{"formula": "CdCN2", "sg": "R-3m", "xc": "MACE-MPA-0 (machine-learned potential)", "lowest optical phonon frequency at Γ (imaginary shown as negative) [cm-1]": 152.8}
{"formula": "ordered Cd0.5Hg0.5Te", "sg": "P-4m2", "case": "2 GPa", "xc": "PBEsol", "lowest optical phonon frequency at Γ (imaginary shown as negative) [cm-1]": 18.94}
{"formula": "V2Se8I", "sg": "I422", "xc": "PET-MAD-S 1.6 (machine-learned potential)", "lowest optical phonon frequency at Γ (imaginary shown as negative) [cm-1]": 30.21}
{"formula": "MgZn5O6", "sg": "R3", "xc": "rigid-ion Morse (force field)", "lowest optical phonon frequency at Γ (imaginary shown as negative) [cm-1]": 115.1}
{"formula": "Hg2SSe", "sg": "P3m1", "case": "+2.4% biaxial strain in the (0001) plane", "xc": "LDA", "lowest optical phonon frequency at Γ (imaginary shown as negative) [cm-1]": 20.26}
{"formula": "Ru2Co2CuAl3", "sg": "P2/m", "xc": "SevenNet-0 (machine-learned potential)", "lowest optical phonon frequency at Γ (imaginary shown as negative) [cm-1]": 90.23}
{"formula": "stishovite (SiO2)", "case": "+2.4% strain along [110], no Poisson relaxation", "xc": "PBE", "lowest optical phonon frequency at Γ (imaginary shown as negative) [cm-1]": 227.9, "direction-averaged optical dielectric constant": 3.499, "lab value": "unstrained SiO2 (amorphous): electronic permittivity 2.15 (high-frequency dielectric constant)"}
{"formula": "W2Se3Te", "sg": "Pmc21", "xc": "PET-OMat-S+D3(BJ) (machine-learned potential)", "lowest optical phonon frequency at Γ (imaginary shown as negative) [cm-1]": 20.57}
{"formula": "AlCl3", "sg": "C2/m", "case": "+2% biaxial strain in the (001) plane", "xc": "PBE+D3(BJ)", "lowest optical phonon frequency at Γ (imaginary shown as negative) [cm-1]": 109.0, "direction-averaged optical dielectric constant": 3.065}
{"formula": "ZrTa3Si4", "sg": "Pm", "xc": "PET-OMat-S (machine-learned potential)", "lowest optical phonon frequency at Γ (imaginary shown as negative) [cm-1]": 115.2}
{"formula": "WMoS2Se2", "sg": "P3m1", "case": "+2% (0001) biaxial strain", "xc": "r2SCAN+rVV10", "lowest optical phonon frequency at Γ (imaginary shown as negative) [cm-1]": 15.73}
{"formula": "Y2MnFeO6", "sg": "Fm-3m", "xc": "PET-OMat-S (machine-learned potential)", "lowest optical phonon frequency at Γ (imaginary shown as negative) [cm-1]": -312.9}
{"formula": "BeCdSSe", "sg": "R3m", "xc": "PBEsol", "lowest optical phonon frequency at Γ (imaginary shown as negative) [cm-1]": 64.16, "direction-averaged optical dielectric constant": 6.325, "direction-averaged n(0)": 2.515}
{"formula": "CdZnC2S6", "sg": "R-3", "xc": "PET-OMat-S (machine-learned potential)", "lowest optical phonon frequency at Γ (imaginary shown as negative) [cm-1]": -64.55}
{"formula": "CuAgCl2", "sg": "P-4m2", "xc": "MACE-MPA-0 (machine-learned potential)", "lowest optical phonon frequency at Γ (imaginary shown as negative) [cm-1]": 35.93}
{"formula": "ordered W0.5Mo0.5Al5", "sg": "P312", "xc": "PET-MAD-S 1.6 (machine-learned potential)", "lowest optical phonon frequency at Γ (imaginary shown as negative) [cm-1]": 119.8}
{"formula": "IrCo2Al", "sg": "P4/mmm", "xc": "PBE", "lowest optical phonon frequency at Γ (imaginary shown as negative) [cm-1]": 150.3}
{"formula": "tetradymite-type Sb2SeTe2", "case": "+2.25% strain along [11-20], no Poisson relaxation", "xc": "PBE+D3(BJ)", "lowest optical phonon frequency at Γ (imaginary shown as negative) [cm-1]": 46.06}
{"formula": "InGaAl2O6", "sg": "R3", "xc": "PBEsol", "lowest optical phonon frequency at Γ (imaginary shown as negative) [cm-1]": 160.0, "direction-averaged optical dielectric constant": 3.994, "direction-averaged n(0)": 1.998, "optical anisotropy Δn (n_e − n_o)": -0.048}
{"formula": "ordered PtGe0.5Si0.5", "sg": "Pmm2", "xc": "PET-OMat-S (machine-learned potential)", "lowest optical phonon frequency at Γ (imaginary shown as negative) [cm-1]": 40.00}
{"formula": "CaZrNi4Ge4", "sg": "C2/m", "xc": "PET-OMat-S (machine-learned potential)", "lowest optical phonon frequency at Γ (imaginary shown as negative) [cm-1]": 57.59}
{"formula": "cubic ZnS", "case": "ε_[111] = +0.8%, uniaxial", "xc": "PBEsol", "lowest optical phonon frequency at Γ (imaginary shown as negative) [cm-1]": 276.9, "direction-averaged optical dielectric constant": 6.067, "direction-averaged n(0)": 2.463, "optical anisotropy Δn (n_e − n_o)": 0.010, "lab value": "unstrained ZnS (wurtzite, P63mc): size of the birefringence 0.004 (single crystal, at 1400 nm); unstrained ZnS (zincblende, F-43m): electronic permittivity 5.07, refractive index 2.36 (single crystal, n0)"}
{"formula": "2H-WSe2", "case": "+3% strain along [11-20], no Poisson relaxation", "xc": "GFN1-xTB (tight binding)", "lowest optical phonon frequency at Γ (imaginary shown as negative) [cm-1]": 20.38}
{"formula": "ordered HgS0.5Te0.5", "sg": "P3m1", "case": "(0001) in-plane biaxial strain of +1%, no out-of-plane cell relaxation", "xc": "PBEsol", "lowest optical phonon frequency at Γ (imaginary shown as negative) [cm-1]": 18.62}
{"formula": "MgCd2Zn3O6", "sg": "R3", "xc": "SevenNet-l3i5 (machine-learned potential)", "lowest optical phonon frequency at Γ (imaginary shown as negative) [cm-1]": 64.69}
{"formula": "Mg2FeVO6", "sg": "P4/mmm", "xc": "PET-OMat-S (machine-learned potential)", "lowest optical phonon frequency at Γ (imaginary shown as negative) [cm-1]": -363.2}
{"formula": "MgSnCTe", "sg": "R3m", "xc": "PET-MAD-S 1.6 (machine-learned potential)", "lowest optical phonon frequency at Γ (imaginary shown as negative) [cm-1]": 95.28}
{"formula": "Li2TlAl", "sg": "Fm-3m", "xc": "vdW-DF2", "lowest optical phonon frequency at Γ (imaginary shown as negative) [cm-1]": 106.1}
{"formula": "γ-TiH", "sg": "P4_2/mmc", "case": "-1.2% (001) biaxial strain", "xc": "r²SCAN", "lowest optical phonon frequency at Γ (imaginary shown as negative) [cm-1]": 206.9}
{"formula": "Mg2AsI", "sg": "R3m", "case": "-3% (0001) biaxial strain", "xc": "PBEsol", "lowest optical phonon frequency at Γ (imaginary shown as negative) [cm-1]": 33.79}
{"formula": "LiNbO3-type InFeO3", "sg": "R3c", "xc": "SevenNet-l3i5 (machine-learned potential)", "remark": "not the ground state", "lowest optical phonon frequency at Γ (imaginary shown as negative) [cm-1]": 123.3}
{"formula": "CuIn2Te4", "sg": "I-4", "xc": "MACE-MPA-0 (machine-learned potential)", "lowest optical phonon frequency at Γ (imaginary shown as negative) [cm-1]": 46.18}